DFT results

crystal  symmetry  theory  lowest optical phonon at the zone centre (negative if imaginary) [cm⁻¹]
NiAlPb  F4̄3m  WC  177.6
BaRhSO₆  P312  MACE-MPA-0 (machine-learned potential)  91.04